DFT results

Q: What does DFT (PBEsol) give for Cu2PbGeS4 (space group I-4) (remark: doubtful)?
A: The static dielectric constant is 15.1.

Task: estimate the PET-MAD-S 1.6 (machine-learned potential) result for Ca3F2Br4 (space group I4/mmm).
Answer: elastic constant C44 1.09 GPa